Computed values

## clean In0.5Ga0.5As(110) surface, recoil ejection of Ga from the surface, kick 50° from the outward normal at a random open azimuth to the Ga atom, which has 3 Ga-As bonds to the surface and lies 0.84 Å below the highest atom, 1.46 nm² cell at 0 K, one trajectory after a recoil of 11.49 eV
r2SCAN molecular dynamics results
atomic-sphere magnetic moment of the Ga at t = 14.27 fs: 0.00 μB
atomic-sphere magnetic moment of the Ga at t = 29.9 fs: 0.14 μB
atomic-sphere magnetic moment of the Ga at t = 44.45 fs: 0.02 μB
atomic-sphere magnetic moment of the Ga at t = 61.23 fs: 0.00 μB
atomic-sphere magnetic moment of the Ga at t = 80.24 fs: 0.00 μB
atomic-sphere magnetic moment of the Ga at t = 97.58 fs: 0.00 μB